DFT results

Crystal, Space group, System, Functional, Result
GaMgSc, "Pnma, no. 62", "(001) surface, 4.1 Å film", BEEF-vdW, N(E) within ~0.2 eV of E_F 1.271 states/eV per atom
ZnCdHgO3, C2/m, -, MACE-MPA-0 (machine-learned potential), cell volume per atom 14.2 A^3/atom
Sc4ZrPd5, P4/mmm, "Mg substituting for Sc (site 2 of 2), 25% Mg", WC+SOC, N(E) within ~0.4 eV of E_F 0.704 states/eV per atom
C₃O₉PbSr₂, "C2, no. 5", -, MACE-MPA-0 (machine-learned potential), formation energy -2.15 eV/atom